First-principles data

* bare Ru(0001), reaction RuO4 → RuO3* + O* at a full inhibitor layer of HCOOH (bound by HCOOH → CHO2* + ½ H2; 7.6 per nm²), less one molecule per cell,, 1.57 nm² cell: optB88-vdW//r2SCAN+rVV10 (remark: not checked against measurements; the inhibitors move aside, over an unknown barrier) adsorbed-product state energy with respect to the isolated reactants -1.77 eV
* surface reaction Mo(CO)₆* + O* ⟶ Mo(CO)₅* + CO₂* on the Mo(111) slab: RPBE//rev-vdW-DF2 (remark: this method puts whole depositions too far uphill) reaction energy E_rxn, non-interacting separate adsorbates -0.43 eV